LAK on r²SCAN geometries gives 4H-SiC (P63mc) with a substitutional Ga concentration of 1.0×10²¹/cm³ (2.08% of Si lattice sites) (ordered array of neutral impurities on hexagonal (h) sites, 4 nearest-neighbor C, pure host's r2SCAN lattice, local symmetry 3m, spin-orbit coupling neglected) (remark: the same calculation in HSE06 missed its lab check; another form is close in energy, and other methods may prefer it) an optical effective mass (undoped host with as many holes in rigid bands) of 1.07 m_e and a unscreened plasma energy (undoped host with as many holes in rigid bands) of 1.14 eV.
TASK on r²SCAN geometries predicts that SiGe (F-43m) with Sb on 1.56% of the Ge sites (3.7×10²⁰ cm⁻³) (ordered alloy, periodic array of neutral dopants, at the undoped r2SCAN lattice, no spin-orbit coupling) (remark: the same calculation in HSE06 missed its lab check) has an optical effective mass (undoped host with as many electrons in rigid bands) of 0.323 m_e and a unscreened plasma energy (undoped host with as many electrons in rigid bands) of 1.25 eV.
TASK on r²SCAN+rVV10 geometries gives 2H-phase MoS$_{2}$ (P63/mmc) with 12.5% substitution of Nb for Mo (dopant density 2.3×10²¹ cm⁻³) (bulk layered compound, periodic impurities in the neutral charge state, lattice vectors from r2SCAN+rVV10 before doping, SOC off) (remark: the same calculation in HSE06 missed its lab check) an optical effective mass (undoped host with as many holes in jellium) of 0.946 m_e and a unscreened plasma energy (undoped host with as many holes in jellium) of 1.83 eV.
TASK on r²SCAN+rVV10 geometries predicts that hexagonal 2H-WSe$_{2}$ (P63/mmc) with Se sites 1.56% occupied by As (5.0×10²⁰ dopants/cm³) (bulk layered compound, periodic impurities in the neutral charge state, lattice vectors from r2SCAN+rVV10 before doping, SOC off) (remark: the same calculation in HSE06 missed its lab check) has an optical effective mass (undoped host with as many holes in rigid bands) of 0.836 m_e and a unscreened plasma energy (undoped host with as many holes in rigid bands) of 0.912 eV.
r²SCAN on r²SCAN+rVV10 geometries gives 2H-MoSe2 (P63/mmc) with Re on 3.12% of the Mo sites (5.0×10²⁰ cm⁻³) (bulk layered crystal, periodic array of neutral dopants, at the undoped r2SCAN+rVV10 lattice, no spin-orbit coupling) (remark: the same calculation in HSE06 missed its lab check; the sampled k-points may miss some valleys) an optical effective mass (undoped host with as many electrons in jellium) of 0.666 m_e and a unscreened plasma energy (undoped host with as many electrons in jellium) of 1.02 eV.
LAK on r²SCAN geometries gives As-doped Si$_{3}$Ge (P-4m2, 1.5×10²¹ cm⁻³, 4.17% of Si sites substituted) (ordered alloy, periodic array of neutral dopants, site beside 2 Si and 2 Ge, at the undoped r2SCAN lattice, site symmetry mm2, no spin-orbit coupling) (remark: the same calculation in HSE06 missed its lab check; another form is close in energy, and other methods may prefer it; the sampled k-points may miss some valleys) an optical effective mass (undoped host with as many electrons in jellium) of 0.473 m_e and a unscreened plasma energy (undoped host with as many electrons in jellium) of 2.10 eV.
HSE06 on r²SCAN geometries predicts that 3C-SiC (F-43m) with As on 1.56% of the Si sites (7.6×10²⁰ cm⁻³) (periodic array of neutral dopants, at the undoped r2SCAN lattice, no spin-orbit coupling) (remark: this method missed its lab check) has an optical effective mass (undoped host with as many electrons in rigid bands) of 0.335 m_e and a unscreened plasma energy (undoped host with as many electrons in rigid bands) of 1.76 eV.
LAK on r²SCAN geometries gives Si3Ge (P-4m2) with Te on 12.5% of the Ge sites (1.5×10²¹ cm⁻³) (ordered alloy, periodic array of neutral dopants, at the undoped r2SCAN lattice, no spin-orbit coupling) (remark: the same calculation in HSE06 missed its lab check) an optical effective mass (undoped host with as many electrons in rigid bands) of 0.470 m_e and a unscreened plasma energy (undoped host with as many electrons in rigid bands) of 2.97 eV.
r2SCAN gives boron-doped 3C-SiC (F-43m) with [B_Si] = 4.5×10²⁰ cm⁻³ (0.926% of that sublattice) (periodic dopants in charge state q = 0, undoped lattice parameters from r2SCAN, w/o SOC) (remark: the same calculation in HSE06 missed its lab check) an optical effective mass (undoped host with as many holes in rigid bands) of 0.682 m_e and a unscreened plasma energy (undoped host with as many holes in rigid bands) of 0.951 eV.
HSE06 on r²SCAN+rVV10 geometries gives 2H-phase WS$_{2}$ (P63/mmc) with 6.25% substitution of Cl for S (dopant density 2.3×10²¹ cm⁻³) (bulk layered compound, periodic impurities in the neutral charge state, lattice vectors from r2SCAN+rVV10 before doping, SOC off) (remark: this method missed its lab check) an optical effective mass (undoped host with as many electrons in rigid bands) of 0.595 m_e and a unscreened plasma energy (undoped host with as many electrons in rigid bands) of 2.31 eV.
r2SCAN predicts that tellurium-doped 3C-SiC (F-43m) with [Te_Si] = 4.5×10²⁰ cm⁻³ (0.926% of that sublattice) (periodic dopants in charge state q = 0, undoped lattice parameters from r2SCAN, w/o SOC) (remark: the same calculation in HSE06 missed its lab check) has an optical effective mass (undoped host with as many electrons in rigid bands) of 0.350 m_e and a unscreened plasma energy (undoped host with as many electrons in rigid bands) of 1.88 eV.
LAK on r²SCAN+rVV10 geometries predicts that hexagonal 2H-MoSe$_{2}$ (P63/mmc) with Se sites 1.56% occupied by As (5.0×10²⁰ dopants/cm³) (bulk layered compound, periodic impurities in the neutral charge state, lattice vectors from r2SCAN+rVV10 before doping, SOC off) (remark: the same calculation in HSE06 missed its lab check) has an optical effective mass (undoped host with as many holes in rigid bands) of 0.987 m_e and a unscreened plasma energy (undoped host with as many holes in rigid bands) of 0.840 eV.